{"compound": "fluorosilicate glass (SiOF) with 7% F (modelled as Si36F8O68)", "system": "reaction Si-F + HBr → Si-Br + HF of one molecule with one Si-F bond, at one 1.58 Å bond picked for a low product, with the attacked Si bonded to 1 F and 3 O, and the leaving F to 1 Si, in the product", "method": "r²SCAN+rVV10", "remark": "the glass is a bond-switching model", "d(Si–Br) between the attacked atom and the Br from the molecule [Å]": 2.18}